First-principles data

SrAgSi$_{2}$ (space group Cmcm) was studied in DFT (r2SCAN), where its electric field gradient (EFG) V$_{zz}$ at strontium nuclei equals -0.44 ×10²¹ V/m², its EFG asymmetry (Sr) equals 0.35, its Sr quadrupolar coupling constant C$_{Q}$ (absolute value) equals 3.21 MHz, its frequency of the uppermost Sr NQR line equals 0.529 MHz, its electric field gradient (EFG) V$_{zz}$ at silver nuclei equals 2.55 ×10²¹ V/m² and its EFG asymmetry (Ag) equals 0.84.